DFT results

- Pd5Se2 in C2/c: MACE-MPA-0 (machine-learned potential) Voigt–Reuss–Hill shear modulus 11.75 GPa, Hill-averaged Young's modulus 33.99 GPa, VRH Poisson's ratio 0.446, longitudinal wave speed cL in a polycrystal 3.511 km/s, transverse sound velocity vt of the polycrystalline aggregate 1.095 km/s, Debye temperature from elastic constants 145.3 K
- Co2Pt3Ni2 in R3m: EAM (force field) Voigt–Reuss–Hill shear modulus 61.67 GPa, Hill-averaged Young's modulus 167.8 GPa, C11 298.1 GPa, C12 163.7 GPa, C13 144.2 GPa, C33 305.7 GPa
- PdFe3CuNi2 in P1: MACE-MPA-0 (machine-learned potential) Voigt–Reuss–Hill shear modulus 61.09 GPa, Hill-averaged Young's modulus 163.1 GPa, highest zone-center phonon frequency of the computed cell 230.1 cm^-1, alloy formation enthalpy from the P-1 parent compounds PdCu4Ni2 and PdFe4Ni2 -7.744 meV atom⁻¹, VRH Poisson's ratio 0.335, longitudinal wave speed cL in a polycrystal 5.295 km/s
- Na2RbCs3As2 in P3m1: MACE-MPA-0 (machine-learned potential) Voigt–Reuss–Hill shear modulus 4.97 GPa, Hill-averaged Young's modulus 12.40 GPa, highest zone-center phonon frequency of the computed cell 140.7 cm^-1, alloy formation enthalpy from the P63/mmc parent compounds Rb2NaAs and Cs2NaAs 4.092 meV atom⁻¹, VRH Poisson's ratio 0.246, longitudinal wave speed cL in a polycrystal 2.113 km/s
- Zn2Be2MgS5 in R3m: SevenNet-l3i5 (machine-learned potential) Voigt–Reuss–Hill shear modulus 30.30 GPa, Hill-averaged Young's modulus 80.31 GPa, C11 121.5 GPa, C12 54.07 GPa, C13 46.38 GPa, C33 154.5 GPa
- CuSn2As3 in Cc: DFT-PBEsol Voigt–Reuss–Hill shear modulus 26.92 GPa, Hill-averaged Young's modulus 70.67 GPa, VRH Poisson's ratio 0.312, longitudinal wave speed cL in a polycrystal 4.139 km/s, transverse sound velocity vt of the polycrystalline aggregate 2.162 km/s, Debye temperature from elastic constants 245.4 K
- magnesium sulfide (MgS) in P42/mnm: DFT-HSE06 Voigt–Reuss–Hill shear modulus 14.63 GPa, Hill-averaged Young's modulus 40.30 GPa, C11 58.88 GPa, C12 48.77 GPa, C13 47.65 GPa, C33 99.54 GPa
- CoRhScSi2 in I-4m2: PET-OMat-S (machine-learned potential) Voigt–Reuss–Hill shear modulus 75.62 GPa, Hill-averaged Young's modulus 195.3 GPa, C11 238.5 GPa, C12 116.0 GPa, C13 106.5 GPa, C33 271.5 GPa